First-principles data

non-crystalline In–Ga–Zn oxide with [In]:[Ga]:[Zn] = 2:3:1, O atom (bonded to 2 Ga; to 3 Ga without the defect; 1.68 Å from the defect) at interstitial H (charge -1; as a hydroxyl; nearest metals Ga at 2.3 Å, Zn at 2.5 Å, In at 2.6 Å, Ga at 3.1 Å and In at 3.1 Å) | LAK on r²SCAN geometries (remark: such values missed their lab check; a learned potential made the glass; metals trap two of the electrons, and in HSE06 such forms are almost never as stable as charge +1; includes a lasting rearrangement of the glass) | electric quadrupole coupling constant C_Q of the O-17 nucleus: -4.21 MHz
NbSi2 (No. 180), Pt dopant on a Nb site | r²SCAN | partial charge on platinum from Bader analysis: -1.07 e | magnetic moment on the Pt atom: 0 μ_B | trace of the relaxation volume tensor: -2.4 Å^3 | minimum Pt-Si distance: 2.62 angstrom | minimum Pt-Nb distance: 3.24 angstrom
low-density non-crystalline InGaZnO4 (mass density 5.24 g/cm³), O atom (bonded to 1 In, 1 Ga and 1 Zn; 2.75 Å from the defect) at interstitial H (charge +1; as a hydroxyl; nearest metals Zn at 2.4 Å, Zn at 2.4 Å, Zn at 2.7 Å, In at 2.8 Å and Ga at 2.9 Å) | HSE06 on r²SCAN geometries (remark: such values missed their lab check; a learned potential made the glass; includes a lasting rearrangement of the glass) | electric quadrupole coupling constant C_Q of the O-17 nucleus: 5.39 MHz
monoclinic HfO2 (No. 14), Zr dopant on a Hf site paired with a Sc dopant on a Hf site, charge 0, spin 1/2, about C1 symmetry, nucleus: Hf with 7 O at 2.03 to 2.21 Å, 2.14 Å from the atom with the most spin | HSE (remark: the isotropic part lacks core polarization) | isotropic hyperfine coupling constant of ¹⁷⁷Hf: -19.0 MHz | axial part (A∥ − A_iso)/2 of the ¹⁷⁷Hf hyperfine tensor: -0.80 MHz
amorphous In-Zn-O with In:Zn = 1:5, O atom (bonded to 1 In and 3 Zn; 3.13 Å from the defect) at an O vacancy (charge 0; the missing O was bonded to 2 In and 2 Zn; nearest metals In at 1.7 Å, Zn at 1.9 Å, Zn at 2.1 Å, In at 2.9 Å and Zn at 3.2 Å) | HSE06 on r²SCAN geometries (remark: such values missed their lab check; a learned potential made the glass; it may ionize in a larger cell) | electric quadrupole coupling constant C_Q of the O-17 nucleus: 1.98 MHz
m-ZrO2, Au dopant on a Zr site, charge 0, spin 1/2, about C1 symmetry, nucleus: Au with 4 O at 1.94 to 2.01 Å, part of the defect, 3.03 Å from the atom with the most spin | HSE (remark: this charge is never the stable one) | spin-up minus spin-down electron count in the atom's Voronoi cell: 0.009 electrons | net p-electron spin within the atom's projector augmented-wave sphere: -0.001 electrons | Nd↑ − Nd↓ in the atom's PAW sphere: 0.009 electrons
clean β2(2×4) reconstruction of InAs(001), reaction PH2C(CH3)3(g) → PHC(CH3)3* + H* (dissociative adsorption) at the two atoms of one dimer (bare As and bare As), first-layer dimer, supercell area 2.96 nm² | RPBE//r²SCAN+rVV10 (remark: r2SCAN+rVV10 missed its lab check on barriers) | apparent activation energy (TS relative to the separated reactants): 1.47 eV | reverse barrier from an intermediate: 1.17 eV
non-crystalline In–Ga–Zn oxide with [In]:[Ga]:[Zn] = 1:1:4, Zn atom (neighbours O at 1.95, 1.96 and 2.00 Å; H at 1.58 Å; nearest metal Zn at 2.81 Å; 1.58 Å from the defect) at an O vacancy with one H 4.2 Å away (charge -1; as H on metal; the missing O was bonded to 4 Zn; the metals nearest to the vacant site are Zn at 1.5 Å, Zn at 1.7 Å, In at 2.1 Å, Zn at 2.7 Å and Zn at 3.3 Å) | r²SCAN (remark: not checked against measurements; a learned potential made the glass; it may ionize in a larger cell; metals trap two of the electrons, and in HSE06 such forms are almost never as stable as charge +1; without the cell's charged background, about 0.2 eV higher per unit of positive charge; with the core hole its sign may differ) | initial-state Zn 1s core-level shift (CLS) from the mean Zn binding energy in the defect-free film: 0.31 eV | Zn 1s binding energy shift without final-state effects, relative to the same atom in the absence of the defect: 0.46 eV
the reaction Zr(C2H4)F3* → ZrF3* + C2H4* on Al-terminated D023-ZrAl3(110) | RPBE//rev-vdW-DF2 (remark: the saddle has no imaginary mode on a rigid slab) | energy barrier for the surface reaction from the adsorbed initial state: 1.05 eV
germanium (100)-(2×1) with a single chlorine on each dimer atom, after 6.3 Cl per nm² are replaced by fluorine, removal of one surface atom as GeF4(g), cell area 1.28 nm² | HSE06//r²SCAN+rVV10 (remark: not checked against measurements; an upper bound) | minimum removal energy over the sites sampled, any ligands coming from the surface: 3.36 eV
PtAl2 (Fm-3m), free-standing 0.42 nm thick (110) film, 2 atomic layers, 300 K, current along [001] | r²SCAN (remark: not checked against measurements) | ballistic conductance per unit width at E − EF = -0.2 eV: 4.80 G₀/nm | ballistic conductance per unit width at E − EF = -0.1 eV: 4.94 G₀/nm | ballistic conductance per unit width at E − EF = +0.1 eV: 6.14 G₀/nm | ballistic conductance per unit width at E − EF = +0.2 eV: 4.99 G₀/nm
amorphous In-Zn oxide (In:Zn = 1:2), O atom (bonded to 3 In and 1 Zn; 3.99 Å from the defect) at interstitial H (charge -1; as H on metal; nearest metals Zn at 1.8 Å, In at 2.0 Å, In at 2.1 Å, Zn at 2.9 Å and Zn at 2.9 Å) | HSE06 on r²SCAN geometries (remark: such values missed their lab check; a learned potential made the glass; usually not the lowest form at this charge; includes a lasting rearrangement of the glass; the sign means little, as η is near 1) | electric quadrupole coupling constant C_Q of the O-17 nucleus: -2.79 MHz